Calculated properties

When Ta4AlB10 (space group P6/mmm) is calculated with DFT-r2SCAN, the unscreened intraband plasma energy is 6.00 eV, the lowest principal unscreened plasma frequency is 4.89 eV, the plasmonic figure of merit −ε′/ε″ at 633 nm is 0.50, the percentage of solar radiation absorbed by an opaque slab is 32 %, the luminous transmittance T_lum for a 10 nm thin film is 23 % and the spectral width of the hyperbolic regime is 0.00 eV.
We ran DFT-r2SCAN on HfRu2Ta (space group Fm-3m, no. 225) and found that its unscreened intraband plasma energy is 5.15 eV, its first (lowest) plasmon energy is 15.83 eV, its percentage of solar radiation absorbed by an opaque slab is 45 %, its luminous transmittance T_lum for a 10 nm thin film is 21 % and its mean ε2 over 800–2500 nm (interband only, no Drude term) is 25.
When BaBiSn (space group Immm, no. 71) is calculated with r2SCAN+rVV10, the unscreened intraband plasma energy is 3.33 eV, the lowest principal unscreened plasma frequency is 3.07 eV, the first (lowest) plasmon energy is 10.50 eV, the percentage of solar radiation absorbed by an opaque slab is 51 %, the luminous transmittance T_lum for a 10 nm thin film is 31 % and the spectral width of the hyperbolic regime is 0.00 eV.
When Pt2Zn (space group C2/m, no. 12) is calculated with DFT-r2SCAN, the unscreened intraband plasma energy is 4.60 eV, the lowest principal unscreened plasma frequency is 4.30 eV, the first (lowest) plasmon energy is 22.30 eV, the plasmonic figure of merit −ε′/ε″ at 633 nm is 0.05, the percentage of solar radiation absorbed by an opaque slab is 36 % and the luminous transmittance T_lum for a 10 nm thin film is 18 %.
We ran DFT-r2SCAN on AlCu6Si (space group P4/mmm, no. 123) and found that its unscreened intraband plasma energy is 7.61 eV, its lowest principal unscreened plasma frequency is 7.22 eV, its first (lowest) plasmon energy is 18.08 eV, its plasmonic figure of merit −ε′/ε″ at 633 nm is 1.1, its percentage of solar radiation absorbed by an opaque slab is 26 % and its luminous transmittance T_lum for a 10 nm thin film is 38 %.
We ran DFT-r2SCAN on AuPtZr2 (space group P2_1/m, no. 11) and found that its unscreened intraband plasma energy is 3.76 eV, its lowest principal unscreened plasma frequency is 2.71 eV, its first (lowest) plasmon energy is 13.83 eV, its plasmonic figure of merit −ε′/ε″ at 633 nm is 0.04, its percentage of solar radiation absorbed by an opaque slab is 45 % and its luminous transmittance T_lum for a 10 nm thin film is 28 %.
When AgGa2Sn (space group C2/c) is calculated with DFT-r2SCAN, the unscreened intraband plasma energy is 7.09 eV, the lowest principal unscreened plasma frequency is 5.20 eV, the first (lowest) plasmon energy is 12.63 eV, the plasmonic figure of merit −ε′/ε″ at 633 nm is 1.3, the percentage of solar radiation absorbed by an opaque slab is 17 % and the luminous transmittance T_lum for a 10 nm thin film is 15 %.
When Ag4FS2 (space group Cmcm, no. 63) is calculated with DFT-r2SCAN, the unscreened intraband plasma energy is 2.84 eV, the lowest principal unscreened plasma frequency is 0.66 eV, the interband absorption edge is 0.59 eV, the percentage of solar radiation absorbed by an opaque slab is 65 %, the luminous transmittance T_lum for a 10 nm thin film is 80 % and the spectral width of the hyperbolic regime is 1.16 eV.
When As2Pd7Y (space group I4/mmm, no. 139) is calculated with DFT-r2SCAN, the unscreened intraband plasma energy is 3.93 eV, the lowest principal unscreened plasma frequency is 3.47 eV, the first (lowest) plasmon energy is 12.07 eV, the percentage of solar radiation absorbed by an opaque slab is 46 %, the luminous transmittance T_lum for a 10 nm thin film is 22 % and the spectral width of the hyperbolic regime is 0.00 eV.
We ran DFT-r2SCAN on PdPtTi2Zn4 (space group P-4m2, no. 115) and found that its unscreened intraband plasma energy is 2.72 eV, its lowest principal unscreened plasma frequency is 2.62 eV, its first (lowest) plasmon energy is 14.26 eV, its plasmonic figure of merit −ε′/ε″ at 633 nm is 0.06, its percentage of solar radiation absorbed by an opaque slab is 46 % and its luminous transmittance T_lum for a 10 nm thin film is 29 %.
When CuPd12Sc3 (space group P4/mmm, no. 123) is calculated with DFT-r2SCAN, the unscreened intraband plasma energy is 3.90 eV, the lowest principal unscreened plasma frequency is 3.12 eV, the first (lowest) plasmon energy is 8.94 eV, the percentage of solar radiation absorbed by an opaque slab is 42 %, the luminous transmittance T_lum for a 10 nm thin film is 14 % and the spectral width of the hyperbolic regime is 0.00 eV.
When Al4CoRh2 (space group P4/mmm, no. 123) is calculated with DFT-r2SCAN, the unscreened intraband plasma energy is 4.75 eV, the lowest principal unscreened plasma frequency is 3.77 eV, the first (lowest) plasmon energy is 18.64 eV, the plasmonic figure of merit −ε′/ε″ at 633 nm is 0.25, the percentage of solar radiation absorbed by an opaque slab is 39 % and the luminous transmittance T_lum for a 10 nm thin film is 32 %.
When TiTaAlC (space group P63mc) is calculated with DFT-r2SCAN, the unscreened intraband plasma energy is 3.82 eV, the lowest principal unscreened plasma frequency is 3.64 eV, the first (lowest) plasmon energy is 19.03 eV, the percentage of solar radiation absorbed by an opaque slab is 49 %, the luminous transmittance T_lum for a 10 nm thin film is 32 % and the spectral width of the hyperbolic regime is 0.00 eV.
We ran DFT-r2SCAN on Au4CaMgY2 (space group R-3m, no. 166) and found that its unscreened intraband plasma energy is 4.78 eV, its lowest principal unscreened plasma frequency is 4.68 eV, its first (lowest) plasmon energy is 11.61 eV, its plasmonic figure of merit −ε′/ε″ at 633 nm is 1.2, its percentage of solar radiation absorbed by an opaque slab is 31 % and its luminous transmittance T_lum for a 10 nm thin film is 53 %.
We ran DFT-r2SCAN on AlMg2Sc3 (space group P4/mmm, no. 123) and found that its unscreened intraband plasma energy is 3.14 eV, its lowest principal unscreened plasma frequency is 2.92 eV, its first (lowest) plasmon energy is 12.75 eV, its plasmonic figure of merit −ε′/ε″ at 633 nm is 0.20, its percentage of solar radiation absorbed by an opaque slab is 41 % and its luminous transmittance T_lum for a 10 nm thin film is 26 %.
We ran r2SCAN+rVV10 on BiSbZr2 (space group P6_3/mmc, no. 194) and found that its unscreened intraband plasma energy is 2.34 eV, its lowest principal unscreened plasma frequency is 1.92 eV, its first (lowest) plasmon energy is 16.69 eV, its percentage of solar radiation absorbed by an opaque slab is 48 %, its luminous transmittance T_lum for a 10 nm thin film is 30 % and its spectral width of the hyperbolic regime is 0.00 eV.
When AgFeGa (space group P4/nmm, no. 129) is calculated with DFT-r2SCAN, the unscreened intraband plasma energy is 6.09 eV, the lowest principal unscreened plasma frequency is 5.53 eV, the first (lowest) plasmon energy is 13.02 eV, the plasmonic figure of merit −ε′/ε″ at 633 nm is 0.11, the percentage of solar radiation absorbed by an opaque slab is 39 % and the luminous transmittance T_lum for a 10 nm thin film is 30 %.
We ran DFT-r2SCAN on NPdZr3 (space group Cmcm, no. 63) and found that its unscreened intraband plasma energy is 3.36 eV, its lowest principal unscreened plasma frequency is 2.86 eV, its first (lowest) plasmon energy is 14.88 eV, its plasmonic figure of merit −ε′/ε″ at 633 nm is 0.05, its percentage of solar radiation absorbed by an opaque slab is 44 % and its luminous transmittance T_lum for a 10 nm thin film is 25 %.
We ran DFT-r2SCAN on CeCo3Pu4 (space group P4/mbm, no. 127) and found that its unscreened intraband plasma energy is 1.47 eV, its lowest principal unscreened plasma frequency is 1.42 eV, its first (lowest) plasmon energy is 12.41 eV, its plasmonic figure of merit −ε′/ε″ at 633 nm is 0.06, its percentage of solar radiation absorbed by an opaque slab is 37 % and its luminous transmittance T_lum for a 10 nm thin film is 15 %.
When HfNiRhAl (space group F-43m) is calculated with DFT-r2SCAN, the unscreened intraband plasma energy is 2.13 eV, the lowest principal unscreened plasma frequency is 2.07 eV, the first (lowest) plasmon energy is 15.97 eV, the percentage of solar radiation absorbed by an opaque slab is 48 %, the luminous transmittance T_lum for a 10 nm thin film is 38 % and the mean ε2 over 800–2500 nm (interband only, no Drude term) is 46.
When Ni2Sn2Zn3 (space group P6_3/mmc, no. 194) is calculated with DFT-r2SCAN, the unscreened intraband plasma energy is 5.79 eV, the lowest principal unscreened plasma frequency is 4.62 eV, the first (lowest) plasmon energy is 14.12 eV, the plasmonic figure of merit −ε′/ε″ at 633 nm is 0.09, the percentage of solar radiation absorbed by an opaque slab is 37 % and the luminous transmittance T_lum for a 10 nm thin film is 22 %.
When AsCaCo2P (space group I4mm, no. 107) is calculated with DFT-r2SCAN, the unscreened intraband plasma energy is 4.21 eV, the lowest principal unscreened plasma frequency is 4.00 eV, the first (lowest) plasmon energy is 17.94 eV, the percentage of solar radiation absorbed by an opaque slab is 49 %, the luminous transmittance T_lum for a 10 nm thin film is 32 % and the spectral width of the hyperbolic regime is 0.00 eV.
When Dy3Ge3Ru2 (space group Cmcm, no. 63) is calculated with DFT-r2SCAN, the unscreened intraband plasma energy is 2.20 eV, the lowest principal unscreened plasma frequency is 1.78 eV, the first (lowest) plasmon energy is 16.79 eV, the percentage of solar radiation absorbed by an opaque slab is 51 %, the luminous transmittance T_lum for a 10 nm thin film is 32 % and the spectral width of the hyperbolic regime is 0.00 eV.
We ran DFT-r2SCAN on BaP2Pd3 (space group C2/m, no. 12) and found that its unscreened intraband plasma energy is 3.30 eV, its lowest principal unscreened plasma frequency is 2.07 eV, its first (lowest) plasmon energy is 12.58 eV, its plasmonic figure of merit −ε′/ε″ at 633 nm is 0.42, its percentage of solar radiation absorbed by an opaque slab is 44 % and its luminous transmittance T_lum for a 10 nm thin film is 45 %.